Computed values

At the PBEsol on HSE06 geometries level, O on C's site next to Ti on Si's site in 4H-SiC (P63mc) (4H polytype, charge +1, spin 1/2, on the hexagonal site of C and the quasi-cubic site of Si, about Cs symmetry) shows a net spin on all the C atoms of 0.09 electrons, a net spin on all the O atoms of 0.04 electrons, a net spin on all the Si atoms of 0.17 electrons and a net spin on all the Ti atoms of 0.69 electrons.